crystal	space group	system	method	remark	result	experimental value
cubic barium gallium tantalum oxide (Ba2GaTaO6)	Fm-3m	substitutional La impurity at the Ba site, 1 out of 8	DFT (PBEsol)	-	computed largest eigenvalue gap in the neighborhood of the Fermi level 3.942 eV; computed energy gap between occupied and unoccupied states 0.000 eV	-
(11-20) rhombohedral Al2 N1 P1 surface	R3m	t_film = 6.9 Å	DFT (PBEsol)	-	avg. NN distance r_NN 1.972 angstrom; slab thickness between the outermost nuclei 6.323 angstrom; shortest nearest-neighbor distance 1.821 angstrom	-
HfO2	P42/nmc	(100) surface, 7.1 Å film	rev-vdW-DF2	-	electron affinity (EA) 2.4 eV	HfO2 (phase not stated): electron affinity = 2.7 eV
orthorhombic NbWMo intermetallic	Fmm2	(010)-oriented surface, t_film = 11.2 Å	DFT (PBE)	doubtful: it includes the strain energy of another functional's geometry	specific surface energy 2.8 J m-2	-
rhombohedral cadmium indium aluminum oxide (CdInAlO4)	R3m	-	DFT (PBE)	doubtful	relative permittivity ε_r (electronic contribution, averaged over directions) 4.686; directionally averaged long-wavelength refractive index 2.165	-
CdHgS2	R3m	(11-20) surface, 6.3 Å film	hybrid DFT (HSE06)	-	ionization potential 6.3 eV	-
tetragonal Br1 Cl1 Na2	P4/mmm	neutral Li interstitial, 32 atoms per supercell	DFT (PBEsol)	-	displacement d_max of the most displaced host atom 0.472 angstrom	-
tetragonal magnesium zinc oxide (Mg5Zn3O8)	I4/mmm	-	DFT (r2SCAN)	doubtful: it includes the strain energy of another functional's geometry	ΔH_mix relative to ZnO (Fm-3m) and MgO (Fm-3m) -3.477 meV atom⁻¹	-
cubic C4 Ge3 Si1	P-43m	substitutional Sb impurity at the Si site, 1 out of 4	DFT (r2SCAN)	-	cell parameter a 4.559 angstrom; mean distance between the dopant and its 4 nearest neighbours 2.108 angstrom; relative change in mean atomic volume 2.902 %	-
WMo2	Fmmm	-	DFT (PBEsol)	-	volume per atom 15 Å³/atom	-
monoclinic SrHf5 intermetallic	P2/m	-	PET-OMat-S (machine-learned potential)	-	heat of formation 0.3 eV per atom	-
AlB2P3	P3m1	(11-20) surface, 8.5 Å film	PBE+D3	-	electron affinity (EA) 4.7 eV	-
SnBiSbTe4	R3m	neutral Te vacancy (next to 3 Bi), 28-atom cell	hybrid DFT (HSE06)	doubtful: the step to a band edge, which was taken from another method's bands, may not hold here	computed largest eigenvalue gap in the neighborhood of the Fermi level 0.439 eV; computed energy gap between occupied and unoccupied states 0.439 eV	-
monoclinic Cd1 In2 S2 Se2	C2	-	DFT (PBEsol)	-	m_e* 0.13 m₀	-
monoclinic indium gallium aluminum nitride (InGaAl2N4)	Pm	neutral N vacancy (next to 3 Al and 1 Ga), 32-atom host supercell, chemical potentials taken from the elemental phases	DFT (LDA)	doubtful: it includes the strain energy of another functional's geometry	formation energy E_f 5.7 eV	-
Bi2Sb2As3Br3	Cm	sheet, 1 layer	PBE+D3(BJ)	doubtful	ionization potential 5.4 eV	-
orthorhombic calcium orthostannate	Pbam	-	DFT (PBE)	-	relative permittivity ε_r (electronic contribution, averaged over directions) 3.958; directionally averaged long-wavelength refractive index 1.990	-
trigonal indium gallium aluminum antimonide (InGaAlSb3)	P3m1	(11-20)-oriented surface, t_film = 6.6 Å	PW91	doubtful: it includes the strain energy of another functional's geometry	specific surface energy 0.4 J m-2	-
MgO	Fm-3m	(001) surface, 4.2 Å film	DFT (PBE)	-	avg. NN distance r_NN 2.127 angstrom; slab thickness between the outermost nuclei 2.187 angstrom; shortest nearest-neighbor distance 2.127 angstrom	-
tetragonal copper thallium selenide (Cu2TlSe2)	I4/mmm	-	DFT (PBE)	-	near-Fermi-level density of states (DOS, window half-width ≈ 0.2 eV) 0.444 states/eV per atom	-
BiSbSe2I2	Pmc21	sheet, 1 layer	PBE+D3(BJ)	-	avg. NN distance r_NN 2.846 angstrom; thickness excluding van der Waals radii 11.70 angstrom; cell parameter a 4.182 angstrom; b lattice parameter 8.835 angstrom	-
monoclinic Mo1 S3 Se1 W1	Cm	2D sheet, 2 layers thick	vdW-DF-cx	-	m_e* 0.69 m₀	-
alpha-mercurous molybdate	-	2D sheet, layer number N = 1	HSE06@PBE	-	computed minimum direct band gap 3.910 eV	-
hexagonal tantalum niobium carbide (TaNbC2)	P-6m2	(11-20)-oriented surface, t_film = 5.5 Å	DFT (r2SCAN)	-	electron work function 4.0 eV	-